Simulation summary

Within r2SCAN+rVV10 shifted to the HSE06 gap, rubidium potassium sulfide (Rb2K3S3) [#87] is found to have a long-wavelength refractive index of 1.85, an electronic part of the relative permittivity (εel) of 3.41, a refractive index n (λ = 589 nm) of 1.90, a birefringence in the long-wavelength limit of 0.074, a 589 nm birefringence of 0.083 and an Abbe number of 20.
AuGe2Te2 [C2/c] was studied in r2SCAN+rVV10, where its wavelength of the dip in R(λ) equals 720 nm and its minimum reflectance of the dip equals 47 %.
strontium manganese cobalt arsenide (SrMnCoAs2) [#119] was studied in r2SCAN, where its ρλ along the worst axis equals 229 ×10⁻¹⁶ Ω m².
potassium strontium niobium selenide (KSrNbSe4) [#11] was studied in r2SCAN+rVV10 shifted to the HSE06 gap, where its index of refraction at 589 nm for light polarized perpendicular to the ab-plane equals 2.55, its RI at 589 nm (along a) equals 2.67 and its index of refraction for b-polarized light (589 nm) equals 2.70.